Simulation summary

Calculations on Cr₂AlVSe₆ in R3, #146 with DFT-PBEsol yield a ρ of 5.594 g/cm3, an avg. NN distance r_NN of 2.501 Å, a unit-cell edge length a of 6.282 Å, a unit cell dimension c of 17.08 Å and a ⟨d_NN⟩ (V site, 8-fold coordination) of 2.631 Å.
With DFT-PBEsol, we obtain for GaScN2 in P-3m1 a ρ of 5.759 g/cm3, an avg. NN distance r_NN of 2.167 Å, a unit-cell edge length a of 3.086 Å and a unit cell dimension c of 14.97 Å.